Computed values

[RPBE//rev-vdW-DF2] the reaction CH3OH* → CH2OH* + H* on Ru(0001) precovered with 1.3 (EtCp) per nm², 1.59 nm² cell (remark: any barrier to entering the layer is left out): ETS − E(gas-phase reactant) = 1.03 eV
[rev-vdW-DF2] reaction MoH2Cp2* → MoH2(cyclo[CCHCHCHCH])(Cp)* + H* on Mo(110) precovered with 11.4 H per nm², 1.75 nm² cell (remark: this method missed its lab check on clean surfaces' barriers; the barrier may be far too high, as the path may not begin at the reactant's lowest pose): ETS − E(gas-phase reactant) = -2.41 eV